Si_2O≡Si dangling bond near the Si(001)/SiO2 interface, 1.2 Å into the Si from interface 1, total charge 0, reaction: Si-F + H2O → Si-OH + HF / RPBE (remark: one path at one site in one model; not checked against measurements) / forward barrier: 1.83 eV / reverse barrier: 1.08 eV / reaction energy (final less initial state): 0.75 eV
platinum cobaltate delafossite, (10-10) top surface, current in that plane and perpendicular to [-12-10], single crystal with fully diffuse surfaces / r2SCAN + a Boltzmann size-effect model (remark: not checked against measurements; its bulk resistivity comes from a calculation that missed its lab check) / square-wire resistivity at 295 K (5 nm wide): 147000 μΩ cm / square-wire resistivity at 295 K (10 nm wide): 75200 μΩ cm / square-wire resistivity at 295 K (20 nm wide): 39600 μΩ cm
Al(C2H5)3* → Al(C2H5)2* + C2H5* on Al/Al3Ta(110) (Al-terminated substrate, 17.2 added Al/nm²), 1.4 nm² cell / rev-vdW-DF2 (remark: this method missed its lab check on clean surfaces' barriers; the surface itself rearranges) / activation barrier from the adsorbed reactant: 0.22 eV / energy of the transition state relative to the gas-phase reactant: -0.74 eV
(110)-oriented CuCl surface, reaction Cu* + Cl* + CH3SH(g) → Cu vacancy + Cu(SCH3)(g) + HCl(g) at a top Cu atom (originally bonded to 3 Cl), 1.60 nm² cell / RPBE//r2SCAN+rVV10 (remark: r2SCAN+rVV10 missed its lab check on which materials etch; the whole slab distorted, so it may not be the real surface) / overall reaction energy per atom removed: 1.87 eV
reaction Zr(CH3)2Cp2* + H* → Zr(CH3)2(Cp)* + CpH* on Si-terminated ZrSi2(021) (axes c < a < b) / rev-vdW-DF2 (remark: this method missed its lab check; the saddle is only one stage's, and another may be higher; a much lower path may exist; DFT didn't follow the whole path) / activation barrier from the separately adsorbed reactants: 2.49 eV
Ge-H bond cleavage of cluster GeH2(SiH3)-H (SiGe model) by F⁻(aq) with NH4⁺(aq), 3 further explicit waters, etchant at 1 mol/L, its parts already together, direct path with no adduct / LC-ωPBE-D3(BJ)/SMD//B3LYP-D4 (remark: this method missed its lab check; ωB97M-V's barriers for Ge and SiGe are far above those from measured etch rates) / Gibbs energy barrier at 25 °C (largest rise from the reactants or any minimum reached first): 151.6 kJ/mol / log10 of the Eyring rate per bond in s⁻¹ (25 °C, 1 mol/L of preassociated etchant): -13.8
wurtzite GaN (P63mc), Cd on Ga's site next to F on N's site, charge 0, spin 1/2, about C1 symmetry, nucleus: Ga with 3 N at 1.94 to 1.96 Å, with the most spin / HSE06 hybrid DFT (remark: this charge is never the stable one) / quadrupole coupling eQVzz/h of ⁶⁹Ga: 35.3 MHz / field-gradient asymmetry η: 0.28 / net spin on the atom (in its Voronoi cell): 0.314 electrons / net s spin on the atom (in its PAW sphere): 0.083 electrons / net p spin on the atom (in its PAW sphere): 0.118 electrons / net d spin on the atom (in its PAW sphere): 0.005 electrons
single interstitial Na atom in a-Ni55W45, relaxed from the largest voids, mean over sites / PBEsol on r2SCAN geometries (remark: not checked against measurements; a learned potential made the glass) / solution energy (against bulk Na): 2.85 eV / solution energy at the easiest hop's saddle (against bulk Na): 4.75 eV
wurtzite aluminum nitride (No. 186), native nitrogen interstitial neighboring zirconium incorporated on the aluminum sublattice, charge +1, C1 but nearly Cs symmetry, atom: the defect's N, with 1 N, 2 Al and 1 Zr as neighbours / r2SCAN meta-GGA (remark: the structure changed as it relaxed) / single-atom (Einstein) wavenumber (stiffest axis, with all other atoms held): 987 cm-1 / single-atom (Einstein) wavenumber (middle axis, with all other atoms held): 562 cm-1 / single-atom (Einstein) wavenumber (softest axis, with all other atoms held): 448 cm-1
p(2×2)-reconstructed Ge(100) slab (initially adsorbate-free, tilted dimers) with HCl added at an areal density of 0.8 nm⁻², recoil ejection of H from the surface, kick along the outward normal to the H atom, which has 1 H-Ge bond to the surface and lies 0.52 Å below the highest atom, 1.28 nm² cell at 0 K / r2SCAN meta-GGA (remark: on a coarse k-mesh that may miss the band edges) / computed band gap of the slab (before the kick): 0.60 eV
reaction Sc(N(CH3)2)3* + H* → Sc(N(CH3)2)2* + HN(CH3)2* on Al/Sc-terminated Al3Sc(111) precovered with 10.3 H per nm², 2.03 nm² cell / harmonic transition-state theory on optB88-vdW//rev-vdW-DF2 (remark: the same calculation in rev-vdW-DF2 missed its lab check on clean surfaces' barriers; the surface itself rearranges; the barrier may be too low, as DFT didn't follow the whole path; DFT didn't follow the whole path; may be too fast, as any rise to the separated fragments isn't counted) / log10 of the forward rate constant in s⁻¹ (200 °C, per site at unit coverages): 2.7 / log10 of the forward rate constant in s⁻¹ (300 °C, per site at unit coverages): 4.5 / log10 of the forward rate constant in s⁻¹ (400 °C, per site at unit coverages): 5.8
aqueous cleavage of the Si-H bond of SiH-H on an edge of a ten-atom cage cut from silicon and capped with H, as on a (100) face (a cluster model of silicon) by F⁻ with NH4⁺, 3 further explicit waters, etchant at 1 mol/L, its parts already together, direct path with no adduct / ωB97M-V/C-PCM//B3LYP-D4 (remark: this method missed its lab check; the change with temperature is unreliable; a lower path may exist) / log10 of the Eyring rate per bond in s⁻¹ (80 °C, 1 mol/L of preassociated etchant): -3.5
Tl-doped InP (F-43m, 3.1×10²⁰ cm⁻³, 1.56% of In sites substituted), ordered doping with neutral centers, lattice parameters constrained to undoped r2SCAN+rVV10 values, excluding spin-orbit coupling / LAK on r2SCAN geometries (remark: the same calculation in HSE06 missed its lab check) / computed change in the band gap on doping (between the host-like band edges): -0.044 eV
the gas-phase abstraction SiH(N(CH3)2)3 + NH2 → SiH(N(CH2)(CH3))(N(CH3)2)2 + NH3 / transition-state theory with Eckart tunneling on PBE0-D3(BJ)//ωB97X-D3(BJ) / log10 of the rate constant in cm³ molecule⁻¹ s⁻¹ (100 °C, high-pressure limit): -12.4 / log10 of the rate constant in cm³ molecule⁻¹ s⁻¹ (200 °C, high-pressure limit): -12.5 / log10 of the rate constant in cm³ molecule⁻¹ s⁻¹ (300 °C, high-pressure limit): -12.6 / log10 of the rate constant in cm³ molecule⁻¹ s⁻¹ (400 °C, high-pressure limit): -12.6
Y,H-codoped polar orthorhombic ZrO2 (Pca2₁) with Y on 6.25% of cation sites and H on 3.12% of anion sites, stress-free, one quasi-random Zr30Y2O62H2 cell, uniform polarization reversal with oxygen crossing the cation planes, through Pbcm / r2SCAN meta-GGA (remark: the same calculation in r2SCAN+rVV10 missed its lab check; real films switch at far lower fields) / intrinsic coercive field from the path's steepest slope (forward): 14.1 MV/cm / intrinsic coercive field from the path's steepest slope (backward): 14.1 MV/cm
Te at the Σ3 (111)[1-10] symmetric tilt grain boundary in fcc Cu, one solute atom per 0.66 nm² / r2SCAN meta-GGA (remark: only its sign was checked against measurements) / Rice-Wang change in the work of separation per solute atom (negative if embrittling) (solute left where the cleavage finds it): -2.70 eV / change in the work of separation per area (solute left where the cleavage finds it): -0.65 J/m²